| formula | system | method | remark | result |
|---|---|---|---|---|
| SiCl2F(ads) → SiClF(ads) + Cl(ads) on clean Si-terminated ZrSi2(021), axes c < a < b | - | rev-vdW-DF2 | the saddle has no imaginary mode on a rigid slab; the barrier may be too low, as DFT didn't follow the whole path | r(Si···Cl) of the scissile bond in the transition structure 2.90 Å; net Bader charge on the adsorbate in the activated complex -0.82 e; ZPE correction to the forward barrier -0.03 eV |
| surface reaction SiHCl3* → SiHCl2* + Cl* over NiSi(111) (Ni/Si termination) at an iPr-amd coverage of 1.3 per nm² | 1.54 nm² cell, iPr-amd: N,N'-diisopropylacetamidinate | rev-vdW-DF2 | a lower path, on which other bonds change too, may exist | r(Si···Cl) of the scissile bond in the transition structure 2.50 Å; transition-state imaginary-mode wavenumber with immobile slab atoms, sign dropped 167 1/cm; net Bader charge on the adsorbate in the activated complex -0.57 e; ZPE correction to the forward barrier -0.10 eV |